Simulation summary

We ran DFT (PBEsol) on the (101) surface of La2Zr2O5Te2 (space group I4/mmm) (4.1 Å film) and found that its surface energy per unit area is 0.72 J/m². We ran TM on the (010) InPt₂SrSb surface (space group P2₁/m, No. 11) (film 4.5 angstroms in thickness) (remark: doubtful: it includes the strain energy of another functional's geometry) and found that its surface energy per unit area is 0.90 J/m². We ran DFT (PBEsol) on the (001) surface of TiMoSi (space group Pnma) (4.0 Å film) and found that its surface energy per unit area is 2.64 J/m². When the (110) surface of TaIr (space group I41/amd) (9.6 Å film) is calculated with PET-OMat-S (machine-learned potential), the surface energy per unit area is 2.51 J/m². When the (100) surface of NpFe2Si2 (space group I4/mmm) (3.9 Å film) is calculated with SevenNet-0 (machine-learned potential), the surface energy per unit area is 1.95 J/m². We ran EAM (force field) on the (100) Cu₂MoTi₅ surface (space group I4/mmm, No. 139) (film 4.4 angstroms in thickness) and found that its surface energy per unit area is 1.57 J/m². We ran HISS on the (001) facet of trinickel phosphide (Ni₃P) (space group Cmcm, No. 63) (film 9.9 angstroms in thickness) (remark: doubtful: it includes the strain energy of another functional's geometry) and found that its surface energy per unit area is 2.05 J/m². When the (001) SnBa₂Te₃ surface (space group C2/c, No. 15) (film 18.1 angstroms in thickness) is calculated with HISS (remark: doubtful: it includes the strain energy of another functional's geometry), the surface energy per unit area is 0.28 J/m². When the (001) Ru₂Si surface (space group C2/m, No. 12) (film 5.4 angstroms in thickness) is calculated with PET-OMAD-S (machine-learned potential), the surface energy per unit area is 2.57 J/m². We ran DFT (r2SCAN) on the (110) AuRuTa surface (space group I4mm, No. 107) (film 11.7 angstroms in thickness) and found that its surface energy per unit area is 2.06 J/m². When the (010) Ag₅Au₇ surface (space group C2/m, No. 12) (film 4.3 angstroms in thickness) is calculated with BEEF-vdW (remark: doubtful: it includes the strain energy of another functional's geometry), the surface energy per unit area is 0.87 J/m². We ran hybrid DFT (HSE06) on the (010) Zn₂MgSe₂Te surface (space group Cm, No. 8) (film 6.2 angstroms in thickness) and found that its surface energy per unit area is 0.38 J/m².